Q: What does DFT-PBEsol give for a (11-20) slab of Ga3PAsSb (space group P3m1) (t_film = 8.1 Å)?
A: The mean NN distance is 2.423 Å, the slab thickness between the outermost nuclei is 7.200 Å and the separation of the closest pair of atoms is 2.321 Å.

Q: What does DFT-PBEsol give for a (010) slab of ordered CdS0.25Se0.75 (space group Cm) (t_film = 10.6 Å)?
A: The mean NN distance is 2.547 Å, the slab thickness between the outermost nuclei is 8.966 Å and the separation of the closest pair of atoms is 2.440 Å.

Q: What does DFT (LDA) give for a (010) slab of monoclinic ZrO2 (t_film = 10.4 Å)?
A: The mean NN distance is 2.023 Å, the slab thickness between the outermost nuclei is 9.388 Å and the separation of the closest pair of atoms is 1.910 Å.

Q: What does DFT-PBE give for a free-standing 2D crystal of Hf2Sn2TeS3Se4?
A: The mean NN distance is 2.591 Å, the thickness d from the bottommost to the topmost atom is 3.371 Å, the cell length a is 7.516 Å, the unit-cell parameter b is 13.64 Å, the average distance between S and its 3 nearest neighbours is 2.678 Å and the average distance between Te and its 3 nearest neighbours is 2.913 Å.

Q: What does DFT-PBE give for a (11-20) slab of LiPt (space group P-6m2) (t_film = 6.9 Å)?
A: The mean NN distance is 2.612 Å, the slab thickness between the outermost nuclei is 6.116 Å and the separation of the closest pair of atoms is 2.519 Å.

Task: estimate the DFT-PBEsol result for a (11-20) slab of CdZn4S4Se (space group R3m) (t_film = 3.9 Å).
Answer: mean NN distance 2.277 Å, slab thickness between the outermost nuclei 2.591 Å and separation of the closest pair of atoms 2.237 Å

Task: estimate the DFT-PBE result for the (010) surface of HfWO4 (space group Cmmm) (10.5 Å film).
Answer: mean NN distance 1.999 Å, slab thickness between the outermost nuclei 9.503 Å and separation of the closest pair of atoms 1.903 Å

Task: estimate the r2SCAN+D3(BJ) result for a free-standing 2D crystal of BiSb5Se2Te7 (space group Cm) (1L nanosheet).
Answer: mean NN distance 2.956 Å, thickness d from the bottommost to the topmost atom 7.503 Å, cell length a 4.225 Å and unit-cell parameter b 21.99 Å

Q: What does DFT-PBE give for a (100) slab of YAl3N4 (space group C2/m) (t_film = 4.9 Å)?
A: The mean NN distance is 1.893 Å, the slab thickness between the outermost nuclei is 4.030 Å and the separation of the closest pair of atoms is 1.794 Å.

Q: What does DFT-PBEsol give for a (100) slab of LuOs2Si2 (space group I4/mmm) (t_film = 4.1 Å)?
A: The mean NN distance is 2.507 Å, the slab thickness between the outermost nuclei is 2.915 Å and the separation of the closest pair of atoms is 2.428 Å.

Task: estimate the DFT-PBE result for a (11-20) slab of ScCdInO4 (space group R3m) (t_film = 7.0 Å).
Answer: mean NN distance 2.089 Å, slab thickness between the outermost nuclei 5.793 Å and separation of the closest pair of atoms 1.932 Å

Task: estimate the DFT-PBEsol result for a (10-10) slab of AuCuSn2 (space group P-3m1) (t_film = 11.0 Å).
Answer: mean NN distance 2.647 Å, slab thickness between the outermost nuclei 9.375 Å and separation of the closest pair of atoms 2.617 Å

Task: estimate the DFT-PBEsol result for the (100) surface of Co2NiSi6 (space group I4/mmm) (3.8 Å film) (remark: doubtful: the cell's symmetry or starting geometry may have kept it from a lower structure).
Answer: mean NN distance 2.274 Å, slab thickness between the outermost nuclei 2.036 Å and separation of the closest pair of atoms 2.256 Å

Task: estimate the DFT-PBEsol result for the (010) surface of TiMoSi2 (space group P-6m2) (5.8 Å film).
Answer: mean NN distance 2.478 Å, slab thickness between the outermost nuclei 4.363 Å and separation of the closest pair of atoms 2.454 Å

Q: What does DFT-PBEsol give for the (100) surface of CrPAs (space group C2/m) (7.3 Å film) (remark: doubtful)?
A: The mean NN distance is 2.339 Å, the slab thickness between the outermost nuclei is 5.978 Å and the separation of the closest pair of atoms is 2.280 Å.

Q: What does DFT-PBEsol give for a (001) slab of PdNi (space group C2/m) (t_film = 13.0 Å)?
A: The mean NN distance is 2.502 Å, the slab thickness between the outermost nuclei is 11.50 Å and the separation of the closest pair of atoms is 2.453 Å.

Q: What does DFT-PBE give for a (010) slab of CoNiB2 (space group Amm2) (t_film = 8.8 Å)?
A: The mean NN distance is 1.922 Å, the slab thickness between the outermost nuclei is 7.223 Å and the separation of the closest pair of atoms is 1.730 Å.

Q: What does DFT-r2SCAN give for a (001) slab of NaCl-type YbS (t_film = 14.1 Å) (remark: doubtful)?
A: The mean NN distance is 2.747 Å and the separation of the closest pair of atoms is 2.699 Å.

Q: What does DFT-PBEsol give for a (10-10) slab of breithauptite (NiSb) (t_film = 10.2 Å)?
A: The mean NN distance is 2.519 Å, the slab thickness between the outermost nuclei is 8.761 Å and the separation of the closest pair of atoms is 2.473 Å.

Task: estimate the DFT-PBE result for the (110) surface of InLiO (space group P4/mmm) (8.6 Å film).
Answer: mean NN distance 2.115 Å, slab thickness between the outermost nuclei 7.029 Å and separation of the closest pair of atoms 1.974 Å

Task: estimate the DFT-PBEsol result for a (111)-oriented film of MgZr3 (~10 Å thick, outermost Mg replaced by Sc).
Answer: mean NN distance 2.985 Å, thickness d from the bottommost to the topmost atom 8.236 Å and nearest-neighbour separation between a substitutional atom and the host film 3.159 Å

Task: estimate the DFT-PBE result for a (001) slab of alpha-WSi2 (t_film = 7.9 Å).
Answer: mean NN distance 2.564 Å, slab thickness between the outermost nuclei 6.404 Å and separation of the closest pair of atoms 2.563 Å

Task: estimate the DFT-PBE result for a (11-20) slab of Y2C electride (space group R-3m) (t_film = 5.4 Å).
Answer: mean NN distance 2.311 Å, slab thickness between the outermost nuclei 3.576 Å and separation of the closest pair of atoms 2.276 Å

Task: estimate the DFT-PBEsol result for the (11-20) surface of Si3C (space group R3m) (4.9 Å film).
Answer: mean NN distance 1.977 Å, slab thickness between the outermost nuclei 4.488 Å and separation of the closest pair of atoms 1.806 Å